Q: What does r2SCAN+rVV10 give for C₁₄H₁₈N₁₂NiO₈ (P1̄)?
A: The separation of the two highest valence bands in the VBM spin channel is 0.16 eV and the absolute VBM↑–VBM↓ separation is 0.30 eV.

Q: What does r2SCAN+U give for La2CoPtO6 (R-3)?
A: The elastic constant C15 is 14.6 GPa.

Task: estimate the HSE06 result for ULa₂Tl₃Se₆ (C2/m).
Answer: calculated bandgap energy 1.60 eV

Q: What does r²SCAN give for Sn₂AuNi (P3̄m1)?
A: The elastic constant C11 is 152 GPa, the elastic constant C12 is 84.4 GPa, the elastic constant C13 is 87.8 GPa, the elastic constant C33 is 168 GPa, the elastic constant C44 is 54.6 GPa and the elastic constant C14 is 13.7 GPa.

Task: estimate the r²SCAN result for Ga₂CuMg₈ (C2/m).
Answer: elastic constant C11 78.4 GPa, elastic constant C12 29.4 GPa, elastic constant C13 29.6 GPa, elastic constant C22 93.1 GPa, elastic constant C23 37.3 GPa and elastic constant C33 79.0 GPa

Q: What does r²SCAN give for Co₄MgGe₆ (I4̄2m)?
A: The elastic constant C11 is 265 GPa, the elastic constant C12 is 71.2 GPa, the elastic constant C13 is 81.6 GPa, the elastic constant C33 is 277 GPa, the elastic constant C44 is 90.1 GPa and the elastic constant C66 is 39.5 GPa.

Task: estimate the r²SCAN result for ZnCa (Cmcm).
Answer: spectral width of the hyperbolic regime 0.00 eV and average imaginary part of the interband relative permittivity (800–2500 nm) 29

Q: What does r2SCAN+U give for BaZnMnF6 (P312)?
A: The Nv at room temperature is 1.6e+21 cm^-3, the separation of the two highest valence bands in the VBM spin channel is 0.00 eV and the absolute VBM↑–VBM↓ separation is 2.08 eV.